Formula & Space group & Case & Functional & Result \\
\hline
RbZnBr3 & C2/c & (10-1) surface & r2SCAN+rVV10 & adsorption energy of CO by the try's functional -0.223 eV \\
Co$_{5}$MnTi$_{2}$B$_{2}$ & P4/mbm, tetragonal & - & r²SCAN & net magnetic moment 0.54 μB/atom \\
RuMo$_{2}$B$_{2}$ & P4/mnc, tetragonal & (212) surface plane, slab: large & the study of adsorption in BEEF-vdW (on RPBE's structures) & spread of the adsorption energy of H over BEEF-vdW's ensemble 0.06 eV \\
Sr5Cr5O14 & R-3m & - & r2SCAN+rVV10 & net magnetic moment 0.00 μB/atom \\